Relaxed structures from a DFT study of Ge on B's site at the As core of the 90° Shockley partial in BAs (F-43m)

They can include metastable forms and reference structures, such as a clean host or a free molecule. Learned potentials proposed many of the starting structures, and made any amorphous part.

The defect in the dipole's cell (As288B287Ge, charge +1), relaxed in r2SCAN:
576
Lattice="16.5858 -16.6472 0.0114 18.557 16.6472 -0.0169 0 0 13.5337" pbc="T T T"
As 17.33 -14.205 0.022
B 19.242 -13.498 0.023
As 13.287 -11.442 0.016
As 19.153 -11.427 0.016
B 15.239 -10.74 0.018
B 21.071 -10.709 0.012
As 9.281 -8.677 0.016
As 15.2 -8.659 0.014
As 21.038 -8.657 0.01
B 17.157 -7.972 0.014
As 17.168 -5.896 0.015
As 22.982 -5.923 0.014
B 24.946 -5.31 0.046
B 7.257 -5.169 0.009
B 13.261 -5.177 0.008
B 19.13 -5.21 0.015
As 30.655 -3.227 -0.003
As 7.19 -3.078 0.002
As 13.335 -3.09 0.009
As 19.175 -3.131 0.033
B 3.218 -2.428 0.023
B 15.348 -2.416 0.012
B 21.135 -2.441 0.04
As 15.568 -0.341 0.024
B 0.99 0.355 0.032
B 17.554 0.353 0.006
As 17.789 2.425 0.01
As 23.734 2.415 0.002
As 30 2.378 0.016
As 6.492 2.486 0.005
As 12.063 2.55 0.024
B 25.819 3.018 0.037
B 19.777 3.123 0.007
B 31.941 3.129 0.009
B 13.999 3.175 0.009
As 25.847 5.138 0.015
As 14.076 5.225 0.009
As 19.886 5.198 0.007
B 27.839 5.847 0.004
B 16.019 5.902 0.006
B 21.867 5.884 0.01
As 10.255 7.97 -0.005
As 16.054 7.962 0.006
As 21.903 7.968 0.006
B 12.193 8.633 0.015
B 17.994 8.661 0.002
B 23.874 8.657 0.009
As 12.19 10.672 0.033
As 17.979 10.731 0.001
As 23.859 10.754 0.002
B 14.111 11.372 -0.003
B 19.915 11.434 0
As 19.842 13.51 0
B 15.951 14.179 -0.007
B 26.968 -2.587 0.136
As 2.992 -0.339 0.064
B 6.743 0.392 0.077
As 25.077 -3.284 0.231
B 11.603 0.567 0.297
As 27.224 -0.587 0.407
B 9.95 0.562 0.991
As 9.327 2.537 1.525
B 10.28 -5.125 1.649
As 10.301 -3.007 1.589
As 29.507 -0.555 1.551
B 7.363 5.961 1.643
As 14.412 -14.213 1.71
B 16.338 -13.501 1.713
As 16.238 -11.429 1.708
As 22.041 -11.402 1.694
B 12.257 -10.782 1.707
B 18.174 -10.733 1.707
As 12.235 -8.671 1.699
As 18.135 -8.663 1.704
As 23.933 -8.657 1.682
B 8.29 -7.962 1.708
B 14.21 -7.971 1.707
B 20.077 -7.967 1.703
B 25.882 -8.029 1.706
As 25.89 -6.01 1.729
As 14.224 -5.877 1.708
As 20.089 -5.903 1.704
As 8.29 -5.837 1.696
B 16.205 -5.197 1.709
B 22.039 -5.224 1.704
As 22.105 -3.158 1.707
As 4.246 -3.102 1.716
As 16.274 -3.116 1.716
B 29.733 -2.579 1.706
B 6.201 -2.365 1.728
B 12.383 -2.355 1.683
B 18.254 -2.424 1.719
As 18.468 -0.352 1.697
As 24.239 -0.395 1.69
B 20.471 0.348 1.678
B 33.24 0.349 1.685
B 14.692 0.364 1.727
As 14.897 2.439 1.703
As 20.734 2.42 1.694
As 3.641 2.453 1.707
B 28.875 2.985 1.703
B 16.859 3.127 1.702
B 22.764 3.102 1.707
B 5.518 3.191 1.688
B 11.178 3.302 1.684
As 28.828 5.122 1.694
As 16.963 5.198 1.698
As 22.851 5.186 1.703
As 11.205 5.304 1.693
B 24.857 5.839 1.716
B 13.142 5.932 1.698
B 18.924 5.894 1.697
As 13.162 7.967 1.705
As 18.965 7.969 1.696
As 24.877 7.959 1.702
B 15.092 8.655 1.698
B 20.922 8.667 1.696
As 15.079 10.709 1.698
As 20.911 10.749 1.694
B 16.998 11.419 1.692
B 22.865 11.458 1.695
As 16.928 13.486 1.687
B 18.836 14.201 1.69
As 18.624 16.291 1.698
B 27.816 -5.329 1.76
As 27.843 -3.3 1.822
B 24.059 -2.483 1.777
As 12.727 -0.286 1.768
B 3.966 0.375 1.768
As 26.74 2.317 1.774
As 6.034 -0.267 1.867
B 26.199 0.287 1.934
As 9.845 -0.239 3.027
B 8.35 3.272 3.248
B 9.403 -2.3 3.29
As 32.29 -0.383 3.344
B 30.248 0.314 3.317
As 8.331 5.293 3.314
As 17.335 -14.204 3.404
B 19.244 -13.492 3.406
As 13.283 -11.448 3.396
As 19.153 -11.427 3.398
B 15.238 -10.744 3.397
B 21.073 -10.724 3.392
As 9.279 -8.68 3.397
As 15.202 -8.662 3.396
As 21.037 -8.669 3.391
B 11.249 -7.953 3.386
B 17.16 -7.971 3.395
B 22.969 -7.987 3.378
As 17.176 -5.896 3.395
As 22.972 -5.947 3.391
As 11.254 -5.834 3.369
B 24.915 -5.324 3.398
B 13.249 -5.161 3.399
B 19.137 -5.204 3.394
B 7.309 -5.109 3.397
As 24.934 -3.301 3.432
As 30.662 -3.211 3.414
As 13.301 -3.065 3.41
As 19.213 -3.132 3.394
As 7.297 -2.973 3.392
B 3.201 -2.433 3.4
B 15.327 -2.408 3.41
B 21.178 -2.443 3.391
As 21.347 -0.367 3.374
As 2.975 -0.341 3.415
As 15.547 -0.335 3.442
B 23.3 0.314 3.351
B 0.999 0.357 3.391
B 11.788 0.393 3.442
B 17.557 0.356 3.414
As 17.792 2.428 3.395
As 23.71 2.375 3.415
As 29.971 2.387 3.376
As 12.025 2.477 3.371
As 6.469 2.554 3.394
B 13.974 3.14 3.391
B 19.782 3.121 3.389
B 31.93 3.119 3.377
As 25.842 5.132 3.432
As 14.064 5.205 3.389
As 19.89 5.2 3.388
B 27.839 5.84 3.394
B 16.011 5.89 3.388
B 21.873 5.891 3.39
B 10.253 5.957 3.38
As 10.259 7.977 3.395
As 16.049 7.953 3.387
As 21.912 7.98 3.387
B 12.199 8.629 3.403
B 17.99 8.656 3.387
B 23.889 8.677 3.389
As 12.2 10.66 3.425
As 17.976 10.727 3.384
As 23.887 10.788 3.383
B 14.111 11.38 3.398
B 19.911 11.43 3.383
As 19.834 13.504 3.379
B 15.955 14.182 3.38
B 26.835 -2.594 3.511
B 25.812 3.012 3.474
B 6.924 0.559 3.693
As 26.521 -0.59 3.806
B 8.569 0.554 4.401
As 24.229 -0.557 4.931
As 9.189 2.517 4.927
As 10.287 -3.007 5.04
B 33.228 0.348 5.047
B 7.371 5.95 5.03
As 14.397 -14.216 5.089
B 16.33 -13.507 5.094
As 16.234 -11.433 5.091
As 22.038 -11.392 5.091
B 12.282 -10.748 5.088
B 18.171 -10.737 5.09
As 12.251 -8.654 5.078
As 18.132 -8.667 5.088
As 23.937 -8.658 5.066
B 8.288 -7.965 5.09
B 14.22 -7.961 5.085
B 20.073 -7.974 5.083
B 25.876 -7.996 5.089
As 25.879 -5.966 5.098
As 14.234 -5.874 5.084
As 20.083 -5.914 5.084
As 8.289 -5.843 5.085
B 27.814 -5.31 5.123
B 16.215 -5.195 5.086
B 22.028 -5.243 5.079
B 10.273 -5.126 5.066
As 22.077 -3.192 5.08
As 4.226 -3.121 5.084
As 16.297 -3.118 5.087
B 24.018 -2.571 5.079
B 29.674 -2.505 5.086
B 6.159 -2.369 5.082
B 18.285 -2.425 5.085
B 12.33 -2.349 5.121
As 18.489 -0.35 5.094
As 29.49 -0.411 5.053
B 3.847 0.371 5.12
B 14.573 0.372 5.146
B 20.47 0.351 5.075
As 14.881 2.439 5.091
As 20.726 2.423 5.083
As 3.638 2.459 5.088
B 16.853 3.123 5.083
B 22.744 3.106 5.083
B 28.956 3.09 5.093
B 5.522 3.211 5.091
B 11.129 3.168 5.059
As 11.179 5.224 5.064
As 16.96 5.197 5.081
As 22.844 5.19 5.083
As 28.88 5.177 5.081
B 13.122 5.894 5.082
B 18.923 5.891 5.079
B 24.844 5.862 5.098
As 13.153 7.943 5.088
As 18.964 7.966 5.078
As 24.871 7.969 5.084
B 15.089 8.635 5.079
B 20.92 8.664 5.077
As 15.083 10.689 5.078
As 20.906 10.743 5.074
B 16.999 11.416 5.075
B 22.857 11.445 5.074
As 16.938 13.489 5.07
B 18.847 14.202 5.072
As 18.637 16.292 5.06
As 27.812 -3.277 5.158
As 5.799 -0.288 5.173
As 12.494 -0.261 5.242
As 26.988 2.353 5.16
B 27.537 0.311 5.315
As 8.675 -0.268 6.405
As 11.269 -5.856 6.75
B 9.134 -2.329 6.665
As 21.427 -0.375 6.732
As 32.364 -0.375 6.748
B 23.482 0.317 6.7
B 30.42 0.308 6.715
As 23.75 2.387 6.741
B 8.346 3.252 6.66
As 8.323 5.278 6.716
B 10.252 5.934 6.75
As 17.331 -14.205 6.789
B 19.243 -13.497 6.789
As 13.288 -11.44 6.782
As 19.154 -11.426 6.783
B 15.24 -10.738 6.784
B 21.071 -10.707 6.778
As 9.281 -8.676 6.782
As 15.202 -8.657 6.78
As 21.04 -8.654 6.775
B 11.255 -7.963 6.767
B 17.161 -7.968 6.779
B 22.978 -7.969 6.76
As 17.175 -5.892 6.779
As 22.987 -5.921 6.769
B 24.933 -5.266 6.784
B 7.257 -5.169 6.776
B 13.26 -5.176 6.774
B 19.139 -5.204 6.775
As 24.971 -3.21 6.77
As 30.663 -3.227 6.755
As 7.19 -3.078 6.769
As 13.334 -3.09 6.774
As 19.215 -3.129 6.775
B 3.219 -2.428 6.791
B 15.344 -2.415 6.773
B 21.189 -2.445 6.767
As 2.992 -0.338 6.831
As 15.569 -0.341 6.79
B 0.991 0.355 6.799
B 6.743 0.392 6.844
B 17.554 0.355 6.771
As 17.787 2.427 6.775
As 30.001 2.379 6.78
As 6.492 2.485 6.772
As 12.063 2.549 6.792
B 25.823 3.024 6.794
B 19.775 3.123 6.771
B 31.942 3.13 6.776
B 13.999 3.175 6.777
As 25.848 5.141 6.778
As 14.076 5.224 6.777
As 19.885 5.199 6.772
B 27.84 5.849 6.769
B 16.019 5.902 6.773
B 21.866 5.889 6.77
As 10.258 7.961 6.755
As 16.055 7.962 6.773
As 21.902 7.971 6.77
B 12.195 8.629 6.78
B 17.994 8.661 6.77
B 23.873 8.659 6.775
As 12.193 10.668 6.793
As 17.98 10.731 6.768
As 23.859 10.754 6.769
B 14.113 11.371 6.76
B 19.916 11.435 6.768
As 19.843 13.51 6.768
B 15.956 14.18 6.756
B 26.915 -2.583 6.868
B 11.603 0.567 7.065
As 27.224 -0.586 7.156
B 9.95 0.561 7.759
As 29.502 -0.556 8.311
As 9.326 2.537 8.293
As 23.933 -8.657 8.444
B 10.28 -5.124 8.415
As 10.301 -3.007 8.356
B 24.061 -2.477 8.429
B 12.383 -2.355 8.449
As 24.25 -0.391 8.446
B 20.482 0.348 8.434
B 33.237 0.349 8.45
B 22.765 3.109 8.44
B 7.363 5.961 8.409
As 14.411 -14.213 8.476
B 16.337 -13.501 8.48
As 16.238 -11.429 8.474
As 22.041 -11.402 8.459
B 12.258 -10.781 8.473
B 18.174 -10.733 8.473
As 12.235 -8.671 8.465
As 18.136 -8.662 8.469
B 8.291 -7.961 8.475
B 14.21 -7.97 8.472
B 20.078 -7.966 8.467
B 25.882 -8.028 8.454
As 25.889 -6.009 8.453
As 14.224 -5.877 8.472
As 20.09 -5.902 8.466
As 8.29 -5.836 8.463
B 27.815 -5.33 8.516
B 16.206 -5.196 8.47
B 22.041 -5.222 8.46
As 27.843 -3.301 8.537
As 22.107 -3.156 8.46
As 4.246 -3.102 8.484
As 16.276 -3.116 8.469
B 29.731 -2.58 8.452
B 6.201 -2.365 8.496
B 18.257 -2.424 8.453
As 18.474 -0.351 8.458
As 12.727 -0.286 8.535
B 3.966 0.375 8.535
B 14.692 0.364 8.493
As 26.743 2.328 8.53
As 14.897 2.439 8.47
As 20.737 2.421 8.454
As 3.641 2.453 8.474
B 28.877 2.987 8.467
B 16.859 3.127 8.469
B 5.518 3.191 8.454
B 11.177 3.301 8.452
As 28.829 5.124 8.46
As 16.963 5.198 8.465
As 22.851 5.189 8.454
As 11.205 5.304 8.46
B 24.858 5.841 8.479
B 13.142 5.931 8.466
B 18.924 5.894 8.463
As 13.162 7.967 8.472
As 18.965 7.97 8.463
As 24.877 7.96 8.467
B 15.092 8.655 8.464
B 20.923 8.667 8.462
As 15.079 10.709 8.463
As 20.911 10.749 8.461
B 16.998 11.419 8.459
B 22.865 11.458 8.462
As 16.927 13.486 8.453
B 18.836 14.201 8.457
As 18.622 16.291 8.463
As 6.034 -0.267 8.634
B 26.216 0.299 8.675
As 9.845 -0.239 9.794
As 25.034 -3.357 9.982
B 8.35 3.274 10.015
B 22.969 -7.987 10.144
As 22.969 -5.946 10.147
As 11.255 -5.834 10.135
B 24.929 -5.359 10.137
As 19.178 -3.132 10.137
B 21.134 -2.436 10.119
B 9.404 -2.3 10.057
As 21.35 -0.359 10.142
As 32.289 -0.384 10.108
B 30.249 0.311 10.083
B 23.298 0.368 10.079
As 29.968 2.385 10.142
As 12.025 2.478 10.139
B 31.928 3.117 10.144
As 8.331 5.295 10.08
B 10.251 5.963 10.145
As 19.833 13.503 10.147
B 15.948 14.181 10.143
As 17.334 -14.205 10.171
B 19.244 -13.493 10.173
As 13.282 -11.449 10.163
As 19.152 -11.429 10.165
B 15.236 -10.746 10.164
B 21.073 -10.726 10.158
As 9.279 -8.679 10.164
As 15.2 -8.664 10.162
As 21.036 -8.671 10.156
B 11.25 -7.953 10.153
B 17.158 -7.975 10.161
As 17.17 -5.899 10.159
B 13.25 -5.161 10.165
B 19.131 -5.209 10.155
B 7.309 -5.109 10.164
As 30.653 -3.211 10.173
As 13.303 -3.065 10.174
As 7.297 -2.973 10.159
B 26.881 -2.589 10.241
B 3.2 -2.433 10.167
B 15.332 -2.408 10.17
As 2.974 -0.341 10.182
As 15.549 -0.335 10.207
B 0.998 0.357 10.157
B 11.788 0.393 10.21
B 17.559 0.354 10.175
As 17.794 2.427 10.159
As 23.699 2.417 10.152
As 6.469 2.555 10.161
B 25.811 3.017 10.232
B 13.974 3.14 10.159
B 19.785 3.121 10.151
As 25.843 5.136 10.197
As 14.063 5.205 10.156
As 19.891 5.2 10.153
B 27.84 5.841 10.16
B 16.011 5.89 10.156
B 21.875 5.888 10.151
As 10.255 7.985 10.154
As 16.049 7.954 10.154
As 21.912 7.978 10.151
B 12.198 8.632 10.168
B 17.989 8.656 10.154
B 23.889 8.676 10.155
As 12.197 10.663 10.186
As 17.975 10.727 10.151
As 23.887 10.787 10.15
B 14.108 11.381 10.162
B 19.91 11.429 10.15
As 26.601 -0.577 10.513
B 6.924 0.56 10.46
B 8.569 0.554 11.168
As 24.321 -0.265 11.697
As 9.188 2.519 11.693
As 12.25 -8.655 11.845
As 23.937 -8.656 11.833
B 20.061 -7.996 11.85
B 21.999 -5.292 11.846
B 10.274 -5.126 11.833
As 21.84 -3.262 11.848
As 10.289 -3.007 11.807
B 6.159 -2.369 11.849
As 29.503 -0.412 11.826
B 33.226 0.347 11.814
B 20.466 0.355 11.839
As 20.726 2.426 11.85
B 16.855 3.122 11.85
B 22.742 3.114 11.85
B 11.127 3.172 11.826
As 11.177 5.23 11.83
As 16.961 5.196 11.848
As 28.878 5.175 11.849
B 13.121 5.897 11.848
B 18.925 5.89 11.846
B 7.371 5.951 11.797
As 18.964 7.965 11.844
B 15.086 8.636 11.846
B 20.921 8.66 11.844
As 15.079 10.691 11.845
As 20.906 10.741 11.841
B 16.996 11.417 11.842
B 22.857 11.445 11.841
As 16.931 13.489 11.837
B 18.843 14.201 11.839
As 18.636 16.292 11.827
As 14.395 -14.218 11.856
B 16.327 -13.51 11.861
As 16.23 -11.438 11.858
As 22.038 -11.392 11.858
B 12.281 -10.75 11.855
B 18.166 -10.744 11.857
As 18.122 -8.678 11.855
B 8.289 -7.966 11.857
B 14.219 -7.962 11.852
B 25.875 -7.992 11.855
As 25.883 -5.961 11.864
As 14.233 -5.876 11.85
As 20.055 -5.946 11.851
As 8.289 -5.843 11.852
B 27.817 -5.31 11.889
B 16.213 -5.196 11.852
As 27.811 -3.279 11.923
As 4.226 -3.121 11.851
As 16.291 -3.12 11.854
Ge 24.008 -2.534 11.864
B 29.673 -2.506 11.854
B 18.277 -2.424 11.851
B 12.334 -2.349 11.887
As 18.485 -0.351 11.858
As 5.799 -0.287 11.939
B 3.846 0.371 11.887
B 14.575 0.371 11.912
As 26.982 2.346 11.927
As 14.883 2.439 11.858
As 3.638 2.459 11.855
B 28.953 3.086 11.861
B 5.522 3.212 11.858
As 22.843 5.195 11.85
B 24.844 5.861 11.866
As 13.15 7.946 11.855
As 24.871 7.969 11.852
As 12.495 -0.261 12.008
B 27.556 0.303 12.081
As 8.675 -0.268 13.172
B 9.135 -2.329 13.431
B 8.346 3.253 13.427
B 11.255 -7.964 13.535
B 22.977 -7.972 13.528
As 11.269 -5.856 13.517
As 21.408 -0.369 13.501
As 32.367 -0.376 13.518
B 30.426 0.308 13.489
B 23.441 0.363 13.516
As 8.323 5.279 13.484
B 10.25 5.94 13.518
